BeZn4Se5 (space group R3m)
functional: PET-OMAD-S (machine-learned potential)
second-order elastic constant C44: 26.41 GPa
Poisson's ratio (Voigt–Reuss–Hill average): 0.298
longitudinal wave speed cL in a polycrystal: 4.477 km s⁻¹
transverse sound velocity vt of the polycrystalline aggregate: 2.400 km s⁻¹
Debye temperature (elastic): 288.0 K

K2MgI4 (space group I4/mmm)
functional: PET-MAD-S 1.6 (machine-learned potential)
second-order elastic constant C44: 4.69 GPa
Poisson's ratio (Voigt–Reuss–Hill average): 0.295
longitudinal wave speed cL in a polycrystal: 2.601 km s⁻¹
transverse sound velocity vt of the polycrystalline aggregate: 1.402 km s⁻¹
Debye temperature (elastic): 133.9 K

CaZnAsI (space group R-3m, rhombohedral)
functional: PET-OMat-S+D3(BJ) (machine-learned potential)
second-order elastic constant C44: 12.30 GPa
Poisson's ratio (Voigt–Reuss–Hill average): 0.251

KCuC2 (space group P4/mmm, tetragonal)
functional: MACE-MPA-0 (machine-learned potential)
second-order elastic constant C44: 3.05 GPa
Poisson's ratio (Voigt–Reuss–Hill average): 0.306

HfTiMnAu (space group P4mm, tetragonal)
functional: PET-OMat-S (machine-learned potential)
second-order elastic constant C44: 34.25 GPa
Poisson's ratio (Voigt–Reuss–Hill average): 0.374
longitudinal wave speed cL in a polycrystal: 4.089 km s⁻¹
transverse sound velocity vt of the polycrystalline aggregate: 1.835 km s⁻¹
Debye temperature (elastic): 242.7 K

Cd2Hg2SeTe3 (space group R3m, rhombohedral)
functional: GGA-PBEsol
second-order elastic constant C44: 12.11 GPa
Poisson's ratio (Voigt–Reuss–Hill average): 0.356
longitudinal wave speed cL in a polycrystal: 2.996 km s⁻¹
transverse sound velocity vt of the polycrystalline aggregate: 1.417 km s⁻¹
Debye temperature (elastic): 148.2 K

B2Al4AsSb5 (space group P3m1, trigonal)
functional: PET-OMat-S (machine-learned potential)
second-order elastic constant C44: 30.38 GPa
Poisson's ratio (Voigt–Reuss–Hill average): 0.263
empirically estimated Vickers hardness: 5.024 GPa
longitudinal wave speed cL in a polycrystal: 4.809 km s⁻¹
transverse sound velocity vt of the polycrystalline aggregate: 2.726 km s⁻¹
Debye temperature (elastic): 308.1 K

LaRh2SiAs (space group I4mm)
functional: PET-OMAD-S (machine-learned potential)
second-order elastic constant C44: 79.42 GPa
Poisson's ratio (Voigt–Reuss–Hill average): 0.277
longitudinal wave speed cL in a polycrystal: 5.175 km s⁻¹
transverse sound velocity vt of the polycrystalline aggregate: 2.875 km s⁻¹
Debye temperature (elastic): 367.1 K